1. SnGe2Pb2 [Imm2]: LDA density of states within about 0.2 eV of the Fermi level 0.160 states/eV per atom
2. BaLaGa4 [P6/mmm]: PBEsol density of states within about 0.2 eV of the Fermi level 0.620 states/eV per atom, shear modulus (Hill average) 40.03 GPa, Young's modulus (Hill average) 96.54 GPa, elastic constant C11 126.1 GPa, elastic constant C12 29.39 GPa, elastic constant C13 26.32 GPa
3. GeSi6C [R3m], under 15 GPa pressure: PBEsol density of states within about 0.2 eV of the Fermi level 0.100 states/eV per atom
4. ordered Sn0.25Si0.25Ge0.5 [R3m], biaxially strained by +3% in the (0001) plane: PBEsol density of states within about 0.2 eV of the Fermi level 0.068 states/eV per atom, energy relative to the unstrained cell 18.16 meV/atom, mean in-plane stress, positive in tension 3.822 GPa
5. YPb2 [Cmcm], +1.5% equibiaxial strain in (100), other strain components zero: LDA density of states within about 0.2 eV of the Fermi level 0.503 states/eV per atom
6. Hf2Co3Al [Cmmm]: PBEsol density of states within about 0.2 eV of the Fermi level 0.668 states/eV per atom, spin polarisation near the Fermi level 8.62 %, shear modulus (Hill average) 74.76 GPa, Young's modulus (Hill average) 195.7 GPa, largest spin moment on one atom 0.683 μB, Poisson's ratio (Hill average) 0.309
7. Ta4V2C3 [P3m1], on the lattice of Ta4Nb2C3: LDA density of states within about 0.2 eV of the Fermi level 0.373 states/eV per atom
8. TaZr2MoP4 [Pmm2]: HSE06 density of states within about 0.2 eV of the Fermi level 0.353 states/eV per atom
9. NbRh2Al3 [P4/mmm], biaxially strained by +1% in the (001) plane: HSE06 density of states within about 0.2 eV of the Fermi level 0.332 states/eV per atom, energy relative to the unstrained cell 2.760 meV/atom, mean in-plane stress, positive in tension 3.156 GPa
10. GaAl3N3As [Cm], under 8 GPa pressure: MVS density of states within about 0.2 eV of the Fermi level 0.039 states/eV per atom
11. ordered Hf0.5Ti0.5Se2 [C2/m]: rVV10 density of states within about 0.2 eV of the Fermi level 0.210 states/eV per atom, shear modulus (Hill average) 22.48 GPa, Young's modulus (Hill average) 55.93 GPa, Poisson's ratio (Hill average) 0.244
12. hexagonal Sb2Te: HSE06+D3(BJ) density of states within about 0.2 eV of the Fermi level 0.074 states/eV per atom
13. Mo5PtAl2 [P-4m2], lattice parameters set to Mo5CuAl2 values: r2SCAN density of states within about 0.2 eV of the Fermi level 0.701 states/eV per atom
14. CdHgBi2As2 [Pm]: AM05 density of states within about 0.2 eV of the Fermi level 0.397 states/eV per atom
15. RhCu2 [P-62m]: LDA density of states within about 0.2 eV of the Fermi level 0.995 states/eV per atom, largest spin moment on one atom 0.000 μB
16. RhTeS2 [C2/m], biaxially strained by +2.4% in the (001) plane: r2SCAN density of states within about 0.2 eV of the Fermi level 0.322 states/eV per atom, mean Fermi velocity 5.664 10⁵ m/s, energy relative to the unstrained cell 13.13 meV/atom, mean in-plane stress, positive in tension 3.948 GPa